DFT results

crystal; symmetry; case; functional; remark; γ_surf [J/m2]
orthorhombic Mn5Ti4V3; Amm2, orthorhombic; (120)-oriented surface; DFT (r2SCAN); -; 2.33
Pd6Ag5Sb; Immm; (001) surface; DFT (r2SCAN); -; 1.24
CdBiSb; P1; (100) surface; r²SCAN+rVV10; -; 0.46
η-Nb3Fe3N; Fd-3m; (100) surface; DFT (r2SCAN); -; 2.90
orthorhombic HfN4Ti3; Cmmm, orthorhombic; (010)-oriented surface; DFT (r2SCAN); -; 1.53
cubic OsTcTi2; Fm-3m, cubic; (311)-oriented surface; DFT (r2SCAN); -; 3.13
triclinic BiIr6O36Y17; P1, triclinic; (001)-oriented surface; DFT (r2SCAN); may be polar; 1.22
tetragonal BeCo2; I4/mmm, tetragonal; (100)-oriented surface; DFT (r2SCAN); -; 2.74
ZnSc2S4; Fd-3m; (310) surface; DFT (r2SCAN); -; 0.78
hexagonal Ni3SiZr2; P63/mmc, hexagonal; (11-21)-oriented surface, without spin polarization; DFT (r2SCAN); -; 2.20
hexagonal B2CeRu3; P6/mmm, hexagonal; (10-10)-oriented surface; DFT (r2SCAN); -; 2.29
orthorhombic CdMg40N32Zn7; Imm2, orthorhombic; (010)-oriented surface; DFT (r2SCAN); -; 1.30
hexagonal Ga5Ta6; P63/mmc, hexagonal; (11-20)-oriented surface; DFT (r2SCAN); -; 2.20
monoclinic Fe5Ga2Si; C2/m, monoclinic; (001)-oriented surface; DFT (r2SCAN); -; 1.57
tetragonal BaGa3Sn; I4mm, tetragonal; (103)-oriented surface; DFT (r2SCAN); -; 0.61
tetragonal GeHg2Te4; I-42m, tetragonal; (001)-oriented surface; r²SCAN+rVV10; -; 0.33